{"compound": "PuIr2Si2", "space_group": "P4/nmm", "system": "ε_[110] = +0.75%, uniaxial", "method": "GGA-PBEsol", "remark": "not the ground state", "lattice parameter a [angstrom]": 4.099, "c [angstrom]": 9.815, "density [g cm⁻³]": 13.79, "average nearest-neighbor distance [angstrom]": 2.531, "d_min(Si–first shell) [angstrom]": 2.366, "maximum distance from Si to its first-shell neighbors [angstrom]": 2.416}
{"compound": "HfNi4S4", "space_group": "I-42m", "method": "r2SCAN meta-GGA", "lattice parameter a [angstrom]": 5.329, "c [angstrom]": 10.41, "density [g cm⁻³]": 6.081, "average nearest-neighbor distance [angstrom]": 2.221, "d_min(Hf–first shell) [angstrom]": 2.392, "maximum distance from Hf to its first-shell neighbors [angstrom]": 2.664}
{"compound": "MgHg2ZnSe4", "space_group": "Fmm2", "method": "GGA-PBEsol", "lattice parameter a [angstrom]": 8.466, "length of lattice vector b [angstrom]": 8.470, "c [angstrom]": 11.82, "density [g cm⁻³]": 6.321, "average nearest-neighbor distance [angstrom]": 2.518}
{"compound": "ZrNbSiGe", "space_group": "Pmmm", "system": "+0.5% (100) biaxial strain", "method": "r2SCAN meta-GGA", "lattice parameter a [angstrom]": 3.748, "length of lattice vector b [angstrom]": 3.843, "c [angstrom]": 4.878, "density [g cm⁻³]": 6.733, "average nearest-neighbor distance [angstrom]": 2.684, "d_min(Si–first shell) [angstrom]": 2.684}